DFT results

the gas-phase protolysis SiF2(CH3)2 + HF → SiF3CH3 + CH4 by ωB97M-V//ωB97X-D3(BJ) => Eckart-barrier tunneling enhancement factor at the highest saddle point at 100 °C 1.8, Eckart-barrier tunneling enhancement factor at the highest saddle point at 200 °C 1.4, Eckart-barrier tunneling enhancement factor at the highest saddle point at 300 °C 1.3, Eckart-barrier tunneling enhancement factor at the highest saddle point at 400 °C 1.2
polar orthorhombic (Pca21) HfO2 with La on 6.25% of the cation sites and Nb on 6.25% of the cation sites, (001) film at +2% biaxial strain, one quasi-random Hf28La2Nb2O64 cell, uniform polarization reversal with the polar and spacer layers swapping roles by LDA (remark: the same calculation in r2SCAN+rVV10 missed its lab check; real films switch at far lower fields) => intrinsic Ec from the steepest slope of the path (forward) 29.0 MV/cm, Ec (intrinsic, max. path slope, backward) 26.9 MV/cm